First-principles data

| formula | symmetry | case | functional | remark | result |
|---|---|---|---|---|---|
| A-type La₂O₃ | - | Hf at the La position neighboring Sr at the La position (HfLa–SrLa), charge 0, on the O site with 4 La at 2.37 to 2.45 Å, atom: Sr with 7 O at 2.43 to 3.02 Å, part of the defect | HSE06 ΔSCF on r²SCAN geometries | such values missed their lab check, which had only other elements | Sr 3d binding energy minus that of strontium substituting for lanthanum in charge state -1 0.35 eV |
| monoclinic ZrO₂ | No. 14 | Sr at the Zr position neighboring Ti at the Zr position (SrZr–TiZr), charge -2, atom: Sr with 7 O at 2.29 to 2.51 Å, part of the defect | HSE06 ΔSCF on r²SCAN geometries | such values missed their lab check, which had only other elements | Sr 3d binding energy minus that of strontium substituting for zirconium in charge state -2 0.36 eV |